Q: What does r2SCAN+rVV10 give for a bilayer of α-In2Se3-type Ga2Te3 (fourfold side up) on α-In2Se3-type Ga2Te3 (fourfold side down) in AbBcA AbCcA stacking (sites labeled bottom to top, uppercase for anions and lowercase for cations) (remark: not checked against measurements; a layer's own planes slip at some shifts, so it may keep its form only by symmetry)?
A: The energy relative to AbBcA BcAaB stacking is 109.41 meV per unit cell and the interlayer spacing between the facing atomic planes is 4.200 Å.

Q: What does rev-vdW-DF2 give for a bilayer of α-In2Se3-type Al2Se3 (fourfold side up) on α-In2Se3-type Al2Se3 (fourfold side down) in AbBcA CaBbC stacking (sites lettered from the bottom, anions in capitals) (remark: not checked against measurements; sensitive to the choice of valence shells)?
A: The energy relative to AbBcA BcAaB stacking is 10.58 meV per unit cell and the interlayer spacing between the facing atomic planes is 3.268 Å.

Task: estimate the rev-vdW-DF2 result for a bilayer of α-In2Se3-type Al2Te3 (fourfold side up) on α-In2Se3-type Al2Te3 (fourfold side down) in AbBcA CaBbC stacking (sites labeled bottom to top, uppercase for anions and lowercase for cations) (remark: not checked against measurements; sensitive to the choice of valence shells).
Answer: energy relative to AbBcA BcAaB stacking 17.77 meV per unit cell and interlayer spacing between the facing atomic planes 3.440 Å